Calculated properties

According to r2SCAN, CsCuCdF6 (space group Imma, no. 74) has an energy offset ΔE to the next same-spin valence band of 0.41 eV.
According to r2SCAN, LaNb2Al4 (space group I4/mmm, no. 139) has an absolute value of the nuclear quadrupole coupling constant of niobium of 23.7 MHz, a max. NQR freq. (Nb) of 3.94 MHz, an EFG tensor eigenvalue Vzz for Al of -2.65 ×10²¹ V/m², a η of the EFG at Al of 0.43, an absolute value of the nuclear quadrupole coupling constant of aluminum of 9.41 MHz and a max. NQR freq. (Al) of 2.73 MHz.